V2MoRu in Fm-3m, at 6 GPa by LDA (VWN)+SOC -> near-Fermi-level density of states (DOS, window half-width ≈ 0.2 eV) 0.545 states/eV per atom
titanium iridium oxide TiIrO4 in Cmmm, orthorhombic, uniaxial strain ε = -1% along [001] by DFT (LDA) -> near-Fermi-level density of states (DOS, window half-width ≈ 0.2 eV) 0.363 states/eV per atom
cubic ZrN by DFT-PBEsol -> near-Fermi-level density of states (DOS, window half-width ≈ 0.2 eV) 0.323 states/eV per atom, ⟨v_F⟩ 10.50 10⁵ m/s
Ta-Ni compound Ta2Ni in I4/mcm, tetragonal, same cell size and shape as Zr2Ni by DFT-PBE -> near-Fermi-level density of states (DOS, window half-width ≈ 0.2 eV) 1.166 states/eV per atom
NbTi2Si6 in C222, +0.75% uniaxial strain along [010] by DFT-PBE -> near-Fermi-level density of states (DOS, window half-width ≈ 0.2 eV) 0.311 states/eV per atom, total energy per atom referenced to zero strain 0.734 meV per atom, applied uniaxial stress (σ > 0 for tension) 2.390 GPa
Ru4BiP in P4mm by DFT (r2SCAN) -> near-Fermi-level density of states (DOS, window half-width ≈ 0.2 eV) 0.833 states/eV per atom
tin niobium selenide SnNb2Se6, 2D sheet by DFT-PBEsol (remark: doubtful) -> near-Fermi-level density of states (DOS, window half-width ≈ 0.2 eV) 0.324 states/eV per atom
scandium lanthanum nitride Sc3LaN in Pm-3m, cubic by DFT-PBEsol -> near-Fermi-level density of states (DOS, window half-width ≈ 0.2 eV) 1.165 states/eV per atom
Ni-Cu compound NiCu5 in C2/m, monoclinic by DFT (LDA) -> near-Fermi-level density of states (DOS, window half-width ≈ 0.2 eV) 0.401 states/eV per atom
Pb2GeSn in P3m1, at 1 GPa by DFT-PBE -> near-Fermi-level density of states (DOS, window half-width ≈ 0.2 eV) 0.398 states/eV per atom
lithium yttrium silver phosphide LiYAgP2 in Pmmm, orthorhombic, uniaxial strain ε = -1% along [010] by optB88-vdW -> near-Fermi-level density of states (DOS, window half-width ≈ 0.2 eV) 0.396 states/eV per atom
zirconium telluride ZrTe2 in P-3m1, trigonal, biaxially strained by +0.75% in the (0001) plane by PBE+D3(BJ) -> near-Fermi-level density of states (DOS, window half-width ≈ 0.2 eV) 0.327 states/eV per atom, ⟨v_F⟩ 5.147 10⁵ m/s, total energy per atom referenced to zero strain 0.831 meV per atom, half-trace of the in-plane stress tensor (compression negative) 0.627 GPa
W3GaN in Pm-3m by DFT (r2SCAN) -> near-Fermi-level density of states (DOS, window half-width ≈ 0.2 eV) 0.474 states/eV per atom
Ca2Mg2HfScGe4 in Amm2, +1.6% biaxial strain in the (001) plane by DFT-PBEsol -> near-Fermi-level density of states (DOS, window half-width ≈ 0.2 eV) 0.362 states/eV per atom, total energy per atom referenced to zero strain 4.652 meV per atom, half-trace of the in-plane stress tensor (compression negative) 2.384 GPa
Hf-Pd-Au-Zn compound HfPd4AuZn2 in R-3m, rhombohedral by DFT (LDA) -> near-Fermi-level density of states (DOS, window half-width ≈ 0.2 eV) 0.499 states/eV per atom
zirconium molybdenum nitride ZrMoN2 in P-3m1, trigonal by DFT-PBE -> near-Fermi-level density of states (DOS, window half-width ≈ 0.2 eV) 0.333 states/eV per atom, ⟨v_F⟩ 3.487 10⁵ m/s
ordered Co3Sn0.5Ge0.5C in P4/mmm, tetragonal by DFT-PBEsol -> near-Fermi-level density of states (DOS, window half-width ≈ 0.2 eV) 0.870 states/eV per atom, spin polarization near the Fermi level -0.65 %, largest local magnetic moment (spin contribution) 0.344 μB
LiCNi3 in Pm-3m, cubic, same cell size and shape as MgCNi3 by r2SCAN+rVV10 -> near-Fermi-level density of states (DOS, window half-width ≈ 0.2 eV) 0.607 states/eV per atom, spin polarization near the Fermi level 42.66 %, largest local magnetic moment (spin contribution) 0.293 μB
Mn-Ir compound Mn3Ir in P63/mmc, hexagonal, biaxially strained by +1.6% in the (10-10) plane by DFT-PBE -> near-Fermi-level density of states (DOS, window half-width ≈ 0.2 eV) 1.139 states/eV per atom, total energy per atom referenced to zero strain 10.27 meV per atom, half-trace of the in-plane stress tensor (compression negative) 8.581 GPa
GeSe in F-43m, cubic by DFT (LDA) -> near-Fermi-level density of states (DOS, window half-width ≈ 0.2 eV) 0.213 states/eV per atom, ⟨v_F⟩ 3.731 10⁵ m/s
ZnB4Ge in Pmmm, orthorhombic, 6 GPa by DFT-PBEsol -> near-Fermi-level density of states (DOS, window half-width ≈ 0.2 eV) 0.198 states/eV per atom
Mg-Ir-Sn compound MgIr2Sn in Fm-3m, cubic by LAK -> near-Fermi-level density of states (DOS, window half-width ≈ 0.2 eV) 0.379 states/eV per atom, ⟨v_F⟩ 3.660 10⁵ m/s
Ni-Sc compound NiSc in Pm-3m, cubic by DFT (LDA) -> near-Fermi-level density of states (DOS, window half-width ≈ 0.2 eV) 0.620 states/eV per atom, ⟨v_F⟩ 6.287 10⁵ m/s
antifluorite PbMg2, biaxially strained by -0.75% in the (001) plane by DFT (LDA) (remark: doubtful: the k-mesh, or the interpolation on it, may be too coarse) -> near-Fermi-level density of states (DOS, window half-width ≈ 0.2 eV) 0.111 states/eV per atom
Au-Cu compound AuCu2 in I4/mmm, tetragonal, uniaxial strain ε = -0.5% along [110] by DFT-PBE -> near-Fermi-level density of states (DOS, window half-width ≈ 0.2 eV) 0.303 states/eV per atom, ⟨v_F⟩ 10.42 10⁵ m/s, total energy per atom referenced to zero strain 0.125 meV per atom, applied uniaxial stress (σ > 0 for tension) -0.650 GPa
ordered Sn0.5Si0.125Ge0.375 in P3m1, trigonal, +3% (0001) biaxial strain, out-of-plane dimension fixed by PBE+rVV10L -> near-Fermi-level density of states (DOS, window half-width ≈ 0.2 eV) 0.107 states/eV per atom
Ce2O2Te in I4/mmm, tetragonal by WC -> near-Fermi-level density of states (DOS, window half-width ≈ 0.2 eV) 2.361 states/eV per atom, spin polarization near the Fermi level 99.81 %, largest local magnetic moment (spin contribution) 0.905 μB
tungsten vanadium oxide WVO4 in Cmmm, orthorhombic, uniaxial strain ε = +1% along [010] by DFT (r2SCAN) -> near-Fermi-level density of states (DOS, window half-width ≈ 0.2 eV) 0.273 states/eV per atom, spin polarization near the Fermi level 74.44 %, largest local magnetic moment (spin contribution) 1.767 μB
TiWS2Te2 in P-6m2, hexagonal by rVV10 -> near-Fermi-level density of states (DOS, window half-width ≈ 0.2 eV) 0.685 states/eV per atom
W3GeSi5 in Fmm2, orthorhombic by PBE+SOC (remark: doubtful) -> near-Fermi-level density of states (DOS, window half-width ≈ 0.2 eV) 0.092 states/eV per atom
Ru3Pt in Imm2 by DFT-PBE -> near-Fermi-level density of states (DOS, window half-width ≈ 0.2 eV) 1.075 states/eV per atom, ⟨v_F⟩ 3.921 10⁵ m/s
ordered W0.5Mo0.5N in Pmm2, orthorhombic, biaxially strained by -2% in the (100) plane by LDA (VWN) -> near-Fermi-level density of states (DOS, window half-width ≈ 0.2 eV) 0.518 states/eV per atom